Calculated properties

La-substituted cubic SrTiO<sub>3</sub> (Pm-3m) ([La] = 6.2×10²⁰ cm⁻³, 3.7% of Sr sites) (periodically repeated neutral dopants, lattice constants fixed at the undoped r2SCAN values, no SOC) was studied in TASK on r2SCAN geometries (remark: not checked against measurements; forms that distort the whole host were lower), where its VBM shift upon doping, with host-core alignment equals -0.037 eV, its valence-band-edge spectral weight after doping equals 100 %, its percentage contribution of lanthanum to the valence band maximum (VBM) equals 0.1 %, its host-core-aligned shift of the conduction band minimum (CBM) with doping equals 0.042 eV, its remaining spectral weight at the bottom of the conduction band equals 100 % and its La contribution to the conduction band minimum equals 0.1 %.
MgZnO<sub>2</sub>:Ta (space group Pmc2₁) with Ta substituting 6.25% of Mg, [Ta_Mg] = 1.3×10²¹ cm⁻³ (ordered alloy, periodic array of neutral dopants, at the undoped r2SCAN lattice, site symmetry 1, no spin-orbit coupling) was studied in HSE06 on r2SCAN geometries (remark: not checked against measurements; another form is close in energy, and other methods may prefer it), where its VBM shift upon doping, with host-core alignment equals -0.060 eV, its valence-band-edge spectral weight after doping equals 82 %, its percentage contribution of tantalum to the valence band maximum (VBM) equals 0.5 %, its host-core-aligned shift of the conduction band minimum (CBM) with doping equals 0.309 eV, its remaining spectral weight at the bottom of the conduction band equals 59 % and its Ta contribution to the conduction band minimum equals 26 %.
c-SrTiO<sub>3</sub>:H (Pm-3m) with H_O on 2.08% of O sites, 1.0×10²¹ cm⁻³ (periodically repeated neutral dopants, lattice constants fixed at the undoped r2SCAN values, no SOC) was studied in LAK on r2SCAN geometries (remark: not checked against measurements), where its VBM shift upon doping, with host-core alignment equals -0.067 eV, its valence-band-edge spectral weight after doping equals 94 %, its percentage contribution of hydrogen to the valence band maximum (VBM) equals 0.0 %, its host-core-aligned shift of the conduction band minimum (CBM) with doping equals 0.083 eV, its remaining spectral weight at the bottom of the conduction band equals 99 % and its H contribution to the conduction band minimum equals 0.0 %.
In<sub>2</sub>O<sub>3</sub> in the Ia-3 structure with 1.56% substitution of In by Ta (4.8×10²⁰ cm⁻³) (periodic supercell, dopant charge state q = 0, site next to 6 O, undoped r2SCAN cell parameters, site point group 2, SOC not included) was studied in LAK on r2SCAN geometries (remark: not checked against measurements; another form is close in energy, and other methods may prefer it), where its VBM shift upon doping, with host-core alignment equals -0.033 eV, its valence-band-edge spectral weight after doping equals 92 %, its percentage contribution of tantalum to the valence band maximum (VBM) equals 0.0 %, its host-core-aligned shift of the conduction band minimum (CBM) with doping equals -0.007 eV, its remaining spectral weight at the bottom of the conduction band equals 99 % and its Ta contribution to the conduction band minimum equals 0.4 %.
Within LAK on r2SCAN geometries, heavily silicon-doped InAlP<sub>2</sub> (P-4m2) with 12.5% aluminum-site substitution (1.4×10²¹ cm⁻³) (ordered alloy, periodically repeated neutral dopants, lattice constants fixed at the undoped r2SCAN values, no SOC) (remark: not checked against measurements) is found to have a VBM shift upon doping, with host-core alignment of -0.053 eV, a valence-band-edge spectral weight after doping of 99 %, a percentage contribution of silicon to the valence band maximum (VBM) of 0.7 %, an energy of the minority-spin valence band edge relative to the majority-spin edge of 0.001 eV, a host-core-aligned shift of the conduction band minimum (CBM) with doping of -0.091 eV and a remaining spectral weight at the bottom of the conduction band of 96 %.
Within HSE06 on r2SCAN geometries, InSb (F-43m) with Bi on 3.12% of the Sb sites (4.5×10²⁰ cm⁻³) (periodic array of neutral dopants, at the undoped r2SCAN+rVV10 lattice, no spin-orbit coupling) (remark: not checked against measurements) is found to have a VBM shift upon doping, with host-core alignment of 0.016 eV, a valence-band-edge spectral weight after doping of 100 %, a percentage contribution of bismuth to the valence band maximum (VBM) of 2.6 %, a host-core-aligned shift of the conduction band minimum (CBM) with doping of -0.027 eV, a remaining spectral weight at the bottom of the conduction band of 99 % and a Bi contribution to the conduction band minimum of 1.5 %.
Within HSE06 on r2SCAN geometries, GaAs:Ca (F-43m, [Ca] = 1.4×10²¹ cm⁻³, 6.25% of the Ga sublattice) (periodically repeated neutral dopants, lattice constants fixed at the undoped r2SCAN values, no SOC) (remark: not checked against measurements) is found to have a VBM shift upon doping, with host-core alignment of 0.080 eV, a valence-band-edge spectral weight after doping of 90 %, a percentage contribution of calcium to the valence band maximum (VBM) of 3.8 %, a host-core-aligned shift of the conduction band minimum (CBM) with doping of 0.126 eV, a remaining spectral weight at the bottom of the conduction band of 85 % and a Ca contribution to the conduction band minimum of 0.1 %.
Al-doped GaAs (F-43m, 3.4×10²⁰ cm⁻³, 1.56% of Ga sites substituted) (periodically repeated neutral dopants, lattice constants fixed at the undoped r2SCAN values, no SOC) was studied in r2SCAN meta-GGA (remark: not checked against measurements), where its VBM shift upon doping, with host-core alignment equals -0.007 eV, its valence-band-edge spectral weight after doping equals 100 %, its percentage contribution of aluminum to the valence band maximum (VBM) equals 0.2 %, its host-core-aligned shift of the conduction band minimum (CBM) with doping equals 0.015 eV, its remaining spectral weight at the bottom of the conduction band equals 99 % and its Al contribution to the conduction band minimum equals 0.3 %.
Within LAK on r2SCAN geometries, MgZnO<sub>2</sub>:Zr (space group Pmc2₁) with Zr substituting 6.25% of Mg, [Zr_Mg] = 1.3×10²¹ cm⁻³ (ordered alloy, periodically repeated neutral dopants, lattice constants fixed at the undoped r2SCAN values, no SOC) (remark: not checked against measurements) is found to have a VBM shift upon doping, with host-core alignment of -0.076 eV, a valence-band-edge spectral weight after doping of 89 %, a percentage contribution of zirconium to the valence band maximum (VBM) of 0.1 %, a host-core-aligned shift of the conduction band minimum (CBM) with doping of -0.101 eV, a remaining spectral weight at the bottom of the conduction band of 98 % and a Zr contribution to the conduction band minimum of 1.6 %.
P-doped γ-InSe (space group R3m), 3.12% P on the Se sublattice, 5.3×10²⁰ cm⁻³ (bulk layered host, neutral dopants in periodic supercell geometry at the site neighboring 3 In (bottom half of the layer in z), lattice held at undoped r2SCAN+rVV10 values, site sym. 3m, w/o SOC) was studied in r2SCAN on r2SCAN+rVV10 geometries (remark: not checked against measurements; another form is close in energy, and other methods may prefer it), where its VBM shift upon doping, with host-core alignment equals 0.125 eV, its valence-band-edge spectral weight after doping equals 91 %, its percentage contribution of phosphorus to the valence band maximum (VBM) equals 8.2 %, its host-core-aligned shift of the conduction band minimum (CBM) with doping equals 0.053 eV, its remaining spectral weight at the bottom of the conduction band equals 99 % and its P contribution to the conduction band minimum equals 1.1 %.
N-doped ZnTe (F-43m, 5.6×10²⁰ cm⁻³, 3.12% of Te sites substituted) (without spin-orbit coupling, r2SCAN+rVV10 cell size and shape kept as before doping, periodically spaced neutral dopants) was studied in TASK on r2SCAN geometries (remark: not checked against measurements), where its VBM shift upon doping, with host-core alignment equals -0.016 eV, its valence-band-edge spectral weight after doping equals 94 %, its percentage contribution of nitrogen to the valence band maximum (VBM) equals 1.4 %, its host-core-aligned shift of the conduction band minimum (CBM) with doping equals -0.565 eV, its remaining spectral weight at the bottom of the conduction band equals 51 % and its N contribution to the conduction band minimum equals 5.8 %.
Within HSE06 on r2SCAN geometries, rutile GeO<sub>2</sub> (P42/mnm) doped with Nb on 4.17% of the Ge sites (1.5×10²¹ cm⁻³) (periodically repeated neutral dopants, lattice constants fixed at the undoped r2SCAN values, no SOC) (remark: not checked against measurements) is found to have a VBM shift upon doping, with host-core alignment of -0.013 eV, a valence-band-edge spectral weight after doping of 99 %, a percentage contribution of niobium to the valence band maximum (VBM) of 0.1 %, an energy of the minority-spin valence band edge relative to the majority-spin edge of -0.003 eV, a host-core-aligned shift of the conduction band minimum (CBM) with doping of 0.211 eV and a remaining spectral weight at the bottom of the conduction band of 93 %.
Within TASK on r2SCAN geometries, V-doped SiGe (F-43m, 7.3×10²⁰ cm⁻³, 3.12% of Si sites substituted) (ordered alloy, periodically repeated neutral dopants, lattice constants fixed at the undoped r2SCAN values, no SOC) (remark: not checked against measurements) is found to have a VBM shift upon doping, with host-core alignment of -0.058 eV, a valence-band-edge spectral weight after doping of 86 %, a percentage contribution of vanadium to the valence band maximum (VBM) of 10 %, an energy of the minority-spin valence band edge relative to the majority-spin edge of 0.227 eV, a host-core-aligned shift of the conduction band minimum (CBM) with doping of 0.044 eV and a remaining spectral weight at the bottom of the conduction band of 72 %.
Within TASK on r2SCAN geometries, R3m InGaZnO<sub>4</sub> with 25% of the Ga atoms replaced by Pb (3.1×10²¹ cm⁻³) (crystal with separate Ga and Zn layers, neutral dopants in a periodic supercell, undoped r2SCAN lattice parameters, without SOC) (remark: not checked against measurements; its carriers are neither clearly free nor bound) is found to have a VBM shift upon doping, with host-core alignment of -0.001 eV, a valence-band-edge spectral weight after doping of 92 %, a percentage contribution of lead to the valence band maximum (VBM) of 0.2 % and an energy of the minority-spin valence band edge relative to the majority-spin edge of 0.040 eV.
2H-MoTe<sub>2</sub> (space group P63/mmc) with S replacing 1% of the Te atoms (2.6×10²⁰ cm⁻³) (bulk layered structure, periodically repeated neutral impurities, r2SCAN+rVV10 lattice of the pure host, spin-orbit coupling not included) was studied in r2SCAN on r2SCAN+rVV10 geometries (remark: not checked against measurements), where its VBM shift upon doping, with host-core alignment equals 0.009 eV, its valence-band-edge spectral weight after doping equals 99 %, its percentage contribution of sulfur to the valence band maximum (VBM) equals 0.5 %, its host-core-aligned shift of the conduction band minimum (CBM) with doping equals 0.007 eV, its remaining spectral weight at the bottom of the conduction band equals 99 % and its S contribution to the conduction band minimum equals 0.2 %.
Within HSE06 on r2SCAN geometries, B-doped GaP (F-43m, 7.7×10²⁰ cm⁻³, 3.12% of Ga sites substituted) (periodically repeated neutral dopants, lattice constants fixed at the undoped r2SCAN values, no SOC) (remark: not checked against measurements) is found to have a VBM shift upon doping, with host-core alignment of 0.003 eV, a valence-band-edge spectral weight after doping of 98 %, a percentage contribution of boron to the valence band maximum (VBM) of 0.4 %, a host-core-aligned shift of the conduction band minimum (CBM) with doping of -0.031 eV, a remaining spectral weight at the bottom of the conduction band of 93 % and a B contribution to the conduction band minimum of 2.5 %.
Within LAK on r2SCAN geometries, rutile GeO2 (P42/mnm) with H on 1.04% of the O sites (7.5×10²⁰ cm⁻³) (periodic array of neutral dopants, at the undoped r2SCAN lattice, no spin-orbit coupling) (remark: not checked against measurements) is found to have a VBM shift upon doping, with host-core alignment of -0.029 eV, a valence-band-edge spectral weight after doping of 96 %, a percentage contribution of hydrogen to the valence band maximum (VBM) of 0.0 %, a host-core-aligned shift of the conduction band minimum (CBM) with doping of 0.093 eV, a remaining spectral weight at the bottom of the conduction band of 98 % and a H contribution to the conduction band minimum of 0.7 %.
Within r2SCAN meta-GGA, N-doped InAs (F-43m, 2.8×10²⁰ cm⁻³, 1.56% of As sites substituted) (without spin-orbit coupling, r2SCAN+rVV10 cell size and shape kept as before doping, periodically spaced neutral dopants) (remark: not checked against measurements; the doped cell's gap is inverted; the doped cell is a semimetal) is found to have a VBM shift upon doping, with host-core alignment of -0.014 eV, a valence-band-edge spectral weight after doping of 97 %, a percentage contribution of nitrogen to the valence band maximum (VBM) of 0.6 %, a host-core-aligned shift of the conduction band minimum (CBM) with doping of -0.183 eV, a remaining spectral weight at the bottom of the conduction band of 87 % and a N contribution to the conduction band minimum of 1.9 %.
Within HSE06 on r2SCAN geometries, bismuth-doped Si<sub>3</sub>Ge (P-4m2) containing 3.8×10²⁰ cm⁻³ of substitutional Bi_Ge (3.12% of that sublattice) (ordered alloy, periodically repeated neutral dopants, lattice constants fixed at the undoped r2SCAN values, no SOC) (remark: not checked against measurements) is found to have a VBM shift upon doping, with host-core alignment of -0.012 eV, a valence-band-edge spectral weight after doping of 100 %, a percentage contribution of bismuth to the valence band maximum (VBM) of 1.4 %, a host-core-aligned shift of the conduction band minimum (CBM) with doping of -0.157 eV, a remaining spectral weight at the bottom of the conduction band of 87 % and a Bi contribution to the conduction band minimum of 8.2 %.
the P63mc phase of AlN incorporating 3.0×10²¹ Te atoms per cm³ in place of 6.25% of its N atoms (periodically repeated neutral dopants, lattice constants fixed at the undoped r2SCAN values, no SOC) was studied in TASK on r2SCAN geometries (remark: not checked against measurements; the structure may be peculiar to so small a cell), where its VBM shift upon doping, with host-core alignment equals 0.493 eV, its valence-band-edge spectral weight after doping equals 58 %, its percentage contribution of tellurium to the valence band maximum (VBM) equals 30 % and its energy of the minority-spin valence band edge relative to the majority-spin edge equals 0.020 eV.
GaAs (F-43m) with Sb on 6.25% of the As sites (1.4×10²¹ cm⁻³) (periodic array of neutral dopants, at the undoped r2SCAN lattice, no spin-orbit coupling) was studied in r2SCAN meta-GGA (remark: not checked against measurements), where its VBM shift upon doping, with host-core alignment equals 0.079 eV, its valence-band-edge spectral weight after doping equals 97 %, its percentage contribution of antimony to the valence band maximum (VBM) equals 10 %, its host-core-aligned shift of the conduction band minimum (CBM) with doping equals 0.087 eV, its remaining spectral weight at the bottom of the conduction band equals 94 % and its Sb contribution to the conduction band minimum equals 1.8 %.
Within HSE06 on r2SCAN geometries, Ge (Fd-3m) with Ti on 3.12% of the Ge sites (1.4×10²¹ cm⁻³) (periodic array of neutral dopants, at the undoped r2SCAN lattice, no spin-orbit coupling, conduction band edge taken at L) (remark: not checked against measurements) is found to have a VBM shift upon doping, with host-core alignment of -0.295 eV, a valence-band-edge spectral weight after doping of 79 %, a percentage contribution of titanium to the valence band maximum (VBM) of 14 %, a host-core-aligned shift of the conduction band minimum (CBM) with doping of 0.102 eV, a remaining spectral weight at the bottom of the conduction band of 76 % and a Ti contribution to the conduction band minimum of 2.4 %.
Within r2SCAN meta-GGA, the P6₃mc phase of GaN with 1.39% of its gallium atoms replaced by aluminum (6.1×10²⁰ cm⁻³) (periodically repeated neutral dopants, lattice constants fixed at the undoped r2SCAN values, no SOC) (remark: not checked against measurements) is found to have a VBM shift upon doping, with host-core alignment of -0.011 eV, a valence-band-edge spectral weight after doping of 99 %, a percentage contribution of aluminum to the valence band maximum (VBM) of 0.1 %, a host-core-aligned shift of the conduction band minimum (CBM) with doping of 0.013 eV, a remaining spectral weight at the bottom of the conduction band of 100 % and an Al contribution to the conduction band minimum of 0.2 %.
Within TASK on r2SCAN geometries, InN (P63mc) with Se on 2.78% of the N sites (8.9×10²⁰ cm⁻³) (periodic array of neutral dopants, at the undoped r2SCAN lattice, no spin-orbit coupling) (remark: not checked against measurements) is found to have a VBM shift upon doping, with host-core alignment of -0.033 eV, a valence-band-edge spectral weight after doping of 97 %, a percentage contribution of selenium to the valence band maximum (VBM) of 1.2 %, a host-core-aligned shift of the conduction band minimum (CBM) with doping of -0.035 eV, a remaining spectral weight at the bottom of the conduction band of 98 % and a Se contribution to the conduction band minimum of 0.9 %.
Within LAK on r2SCAN geometries, Ge-substituted anatase TiO<sub>2</sub> (I41/amd) ([Ge] = 4.6×10²⁰ cm⁻³, 1.56% of Ti sites) (periodically repeated neutral dopants, lattice constants fixed at the undoped r2SCAN values, no SOC) (remark: not checked against measurements) is found to have a VBM shift upon doping, with host-core alignment of 0.002 eV, a valence-band-edge spectral weight after doping of 100 %, a percentage contribution of germanium to the valence band maximum (VBM) of 0.0 %, a host-core-aligned shift of the conduction band minimum (CBM) with doping of 0.022 eV, a remaining spectral weight at the bottom of the conduction band of 98 % and a Ge contribution to the conduction band minimum of 0.0 %.
tin-doped Ga<sub>2</sub>O<sub>3</sub> in the α (R-3c) phase (Sn on 3.12% of Ga sites, 1.3×10²¹ Sn atoms per cm³) (periodically repeated neutral dopants, lattice constants fixed at the undoped r2SCAN values, no SOC) was studied in LAK on r2SCAN geometries (remark: not checked against measurements), where its VBM shift upon doping, with host-core alignment equals -0.056 eV, its valence-band-edge spectral weight after doping equals 98 %, its percentage contribution of tin to the valence band maximum (VBM) equals 0.1 %, its host-core-aligned shift of the conduction band minimum (CBM) with doping equals -0.116 eV, its remaining spectral weight at the bottom of the conduction band equals 99 % and its Sn contribution to the conduction band minimum equals 4.0 %.
R3m InGaZnO<sub>4</sub> with 11.1% of the Zn atoms replaced by Y (1.4×10²¹ cm⁻³) (crystal with separate Ga and Zn layers, neutral dopants in a periodic supercell, undoped r2SCAN lattice parameters, without SOC) was studied in LAK on r2SCAN geometries (remark: not checked against measurements), where its VBM shift upon doping, with host-core alignment equals -0.181 eV, its valence-band-edge spectral weight after doping equals 80 %, its percentage contribution of yttrium to the valence band maximum (VBM) equals 0.6 %, its host-core-aligned shift of the conduction band minimum (CBM) with doping equals 0.022 eV, its remaining spectral weight at the bottom of the conduction band equals 97 % and its Y contribution to the conduction band minimum equals 1.3 %.
Within LAK on r2SCAN geometries, S-substituted Si (Fd-3m, dopant site fraction 3.12%, dopant density 1.5×10²¹ cm⁻³) (periodically repeated neutral dopants, lattice constants fixed at the undoped r2SCAN values, no SOC) (remark: not checked against measurements; its carriers are neither clearly free nor bound) is found to have a VBM shift upon doping, with host-core alignment of -0.186 eV, a valence-band-edge spectral weight after doping of 92 % and a percentage contribution of sulfur to the valence band maximum (VBM) of 2.9 %.
AlAs (F-43m) with C on 3.12% of the As sites (6.8×10²⁰ cm⁻³) (periodic array of neutral dopants, at the undoped r2SCAN lattice, no spin-orbit coupling) was studied in r2SCAN meta-GGA (remark: not checked against measurements), where its VBM shift upon doping, with host-core alignment equals 0.063 eV, its valence-band-edge spectral weight after doping equals 98 %, its percentage contribution of carbon to the valence band maximum (VBM) equals 1.6 %, its host-core-aligned shift of the conduction band minimum (CBM) with doping equals 0.032 eV, its remaining spectral weight at the bottom of the conduction band equals 97 % and its C contribution to the conduction band minimum equals 1.3 %.
the P63mc phase of ZnO incorporating 1.2×10²¹ Ce atoms per cm³ in place of 2.78% of its Zn atoms (neutral dopant superlattice, lattice fixed at the undoped r2SCAN value, C<sub>s</sub> site, without SOC) was studied in TASK on r2SCAN geometries (remark: not checked against measurements; another form is close in energy, and other methods may prefer it), where its VBM shift upon doping, with host-core alignment equals -0.003 eV, its valence-band-edge spectral weight after doping equals 89 %, its percentage contribution of cerium to the valence band maximum (VBM) equals 0.1 %, its energy of the minority-spin valence band edge relative to the majority-spin edge equals 0.000 eV, its host-core-aligned shift of the conduction band minimum (CBM) with doping equals -0.003 eV and its remaining spectral weight at the bottom of the conduction band equals 93 %.
Within LAK on r2SCAN geometries, In-site-doped InGaZnO<sub>4</sub> (R3m, Ta/(Ta + In) = 4 at.%, N_Ta = 4.9×10²⁰ cm⁻³) (crystal with separate Ga and Zn layers, neutral dopants in a periodic supercell, undoped r2SCAN lattice parameters, without SOC) (remark: not checked against measurements) is found to have a VBM shift upon doping, with host-core alignment of 0.009 eV, a valence-band-edge spectral weight after doping of 99 %, a percentage contribution of tantalum to the valence band maximum (VBM) of 0.0 %, a host-core-aligned shift of the conduction band minimum (CBM) with doping of -0.009 eV, a remaining spectral weight at the bottom of the conduction band of 99 % and a Ta contribution to the conduction band minimum of 0.8 %.
Within LAK on r2SCAN geometries, the P6₃mc phase of ZnO with 1.39% of its oxygen atoms replaced by hydrogen (5.9×10²⁰ cm⁻³) (periodically repeated neutral dopants, lattice constants fixed at the undoped r2SCAN values, no SOC) (remark: not checked against measurements) is found to have a VBM shift upon doping, with host-core alignment of -0.025 eV, a valence-band-edge spectral weight after doping of 95 %, a percentage contribution of hydrogen to the valence band maximum (VBM) of 0.0 %, a host-core-aligned shift of the conduction band minimum (CBM) with doping of 0.088 eV, a remaining spectral weight at the bottom of the conduction band of 97 % and a H contribution to the conduction band minimum of 1.2 %.